Computed values

r2SCAN meta-GGA predicts that Lu₂MoO₆ (C2/c) has a mass density of 8.21 g/cm3, an energy relative to competing phases of -31 meV/atom and an E_coh per atom of 6.65 eV per atom.
r2SCAN meta-GGA predicts that NaMg₄V₃O₁₂ (I4̄2d) has a mass density of 3.41 g/cm3, an energy relative to competing phases of -24 meV/atom and an E_coh per atom of 5.60 eV per atom.
r2SCAN meta-GGA predicts that LiCu₂O₃ (C2/m) has a mass density of 5.41 g/cm3, an energy relative to competing phases of 27 meV/atom, an E_coh per atom of 4.07 eV per atom and a density of states at the Fermi level of 0.09 per eV per atom.
r2SCAN meta-GGA predicts that wolframite-type ScNbO₄ (P2/c) has a mass density of 4.80 g/cm3, an energy relative to competing phases of -54 meV/atom and an E_coh per atom of 7.00 eV per atom.
r2SCAN+rVV10 predicts that Bi2GaS4 (P-4m2) has a mass density of 5.80 g/cm3, an energy relative to competing phases of 181 meV/atom, an E_coh per atom of 3.29 eV per atom and a density of states at the Fermi level of 0.45 per eV per atom.
r2SCAN meta-GGA predicts that Cd7Ga3Sb3S7 (Pmm2) has a mass density of 4.99 g/cm3, an energy relative to competing phases of 18 meV/atom and an E_coh per atom of 2.84 eV per atom.
r2SCAN+rVV10 predicts that Ba₅Sb₃ (P6₃/mcm) has a mass density of 5.14 g/cm3, an energy relative to competing phases of -38 meV/atom and an E_coh per atom of 3.69 eV per atom. Measurements on it find a density of 5.25 g/cm³ (Mn5Si3 type, X-ray diffraction).
r2SCAN meta-GGA predicts that Li₃Ru₄O₈ (R3m) has a mass density of 6.26 g/cm3, an E_coh per atom of 4.85 eV per atom and a density of states at the Fermi level of 0.228 per eV per atom.
r2SCAN+rVV10 gives Mo₂Tc (P4₂/mmc) a mass density of 10.52 g/cm3, an energy relative to competing phases of 36 meV/atom, an E_coh per atom of 6.15 eV per atom and a density of states at the Fermi level of 0.92 per eV per atom.
r2SCAN meta-GGA predicts that Ti4NbN4 (I4/m) has a mass density of 5.89 g/cm3, an E_coh per atom of 6.63 eV per atom and a density of states at the Fermi level of 0.433 per eV per atom.
r2SCAN meta-GGA gives Ca₂V₂O₇ (Ima2) a mass density of 3.82 g/cm3, an energy relative to competing phases of 127 meV/atom and an E_coh per atom of 5.92 eV per atom.
r2SCAN meta-GGA predicts that LaAgTi₂O₆ (R32) has a mass density of 6.25 g/cm3, an energy relative to competing phases of 46 meV/atom and an E_coh per atom of 6.30 eV per atom.